DFT results

crystal; system; theory; remark; result
H2S adsorbed on hydroxylated MgO(111), with 13.1 bridging OH per nm²; coverage 1.09 per nm², intact; r2SCAN+rVV10; -; "distortion energy of the surface on adsorption 0.20 eV; molecular deformation energy on adsorption 0.04 eV; interaction energy of the deformed adsorbate and surface -0.58 eV; nonlocal dispersion contribution to the adsorption energy -0.13 eV; ΔZPE of adsorption 0.05 eV; highest harmonic wavenumber of the adsorbate 2697 cm-1"
wurtzite GaN with Zn on 4.17% of the cation sites and Ge on 4.17% of the cation sites; stress-free, one quasi-random Ga44Zn2Ge2N48 cell; DFT (LDA); not checked against measurements; "a-axis lattice parameter 3.153 angstrom; c 5.143 angstrom"
EtOH adsorbed on TiN(111), with a full layer of O in the places of the next N; coverage 1.08 per nm², intact; rev-vdW-DF2; an idealized termination; length of the shortest adsorbate-to-surface O-Ti bond 2.21 angstrom
Cl-terminated Si(100)-(2×1), one Cl per dimer atom; "etch step (*Si)GeCl3 → *SiCl + GeCl2(g) (GeCl2 leaving; once the site has reacted with 2 Cl2; Ge in place of the reacting Si atom), 1.18 nm² cell"; r2SCAN+rVV10; "this method missed its lab check on desorption; includes the strain of a crowded layer"; "net reaction energy after product desorption -0.34 eV; product desorption energy 0.36 eV"
bare Pt(111) surface; one impact of a neutral 4 eV Xe atom, incident at 45° from the normal, on a line that passes 1.30 Å from Pt at the top and 0.93 Å from Pt at the top, slab at 0 K, depths below the host's highest atom, negative above it; r2SCAN molecular dynamics; one trajectory, not a mean; "rise in potential energy 160.2 fs into the simulation 1.72 eV; rise in potential energy 172.2 fs into the simulation 1.55 eV; rise in potential energy 250.2 fs into the simulation 1.12 eV; rise in potential energy 286.2 fs into the simulation 1.17 eV; rise in potential energy 322.2 fs into the simulation 0.95 eV; rise in potential energy 394.2 fs into the simulation 0.46 eV"
tetragonal (P42/nmc) Hf0.5Zr0.5O2 with Gd on 3.12% of the cation sites, Sc on 3.12% of the cation sites and compensating vacancies on 1.56% of the O sites; stress-free, one quasi-random Hf15Zr15GdScO63 cell; r2SCAN+rVV10; "this method missed its lab check; functionals disagree widely"; "⟨ε^S⟩, static relative permittivity 52.4; ε_min^S (static, smallest principal value) 19.1; median principal value of the static relative permittivity tensor, constant strain 66.8; largest principal low-frequency dielectric constant, clamped (fixed strain) 71.2"
fluorinated anatase TiO2(101), with 5.2 terminal F and 5.2 bridging F per nm²; -; HSE06 ΔSCF on r2SCAN+rVV10 geometries; its lab check passed, but had no case like this; vacuum-referenced O 1s XPS binding energy of the interior component at a depth of roughly 8 Å (calibrated to a single measured peak) 537.54 eV
wurtzite GaN with Lu on 8.33% of the cation sites; (0001) film at -1% biaxial strain, one quasi-random Ga44Lu4N48 cell, lowest unconstrained path found for polarization reversal in 48 formula units; HSE06 on r2SCAN+rVV10 geometries; -; calculated energy gap (at the transition state) 3.17 eV
cubic boron nitride; interstitial Ni atom, neutral; r2SCAN + T-matrix and Boltzmann transport; "this method missed its lab check; rough, as it's largely extrapolated to long waves; rough, as a distortion around the defect is nearly unstable"; kL (300 K, defect conc. 1e21 cm⁻³) 35.2 W/(m·K)
substrate-free HfO2 film with a thickness of 6 cation layers, cut parallel to the (001) plane of the polar Pca21 crystal; polar axis c, 1×2 cell, with 2 × (OH⁻ added on the positive face and H⁺ added on the negative face), doped with 1 Al for Hf and 1 interstitial H per 52 Å² cell, dopants in the middle layers; PBEsol on r2SCAN+rVV10 geometries; "not checked against measurements; sensitive to the arrangement of H; its sign can depend on which middle layer the dopants took"; doping-induced change in the vacuum level difference (positive polar surface minus negative polar surface) 0.08 eV
WOF2 adsorbed on Si-terminated tetragonal WSi2(112); -; r2SCAN+rVV10//rev-vdW-DF2; "the same calculation in rev-vdW-DF2 missed its lab check; some starts fell apart, so it may be short-lived"; "adsorbate binding energy (negative = attractive) -3.89 eV; reaction energy to form it from solid tungsten and gaseous HF, H2O and H2 -2.25 eV"
gas-phase dissociative electron attachment e⁻ + Ir(Me-amd)(cod) → Ir(Me-amd)⁻ (rearranged) + cod; Me-amd: N,N'-dimethylacetamidinato, cod: 1,5-cyclooctadiene; ωB97M-V//ωB97X-D3(BJ); "not checked against measurements; includes a large, rough spin-orbit shift"; thermodynamic threshold energy at 0 K 4.06 eV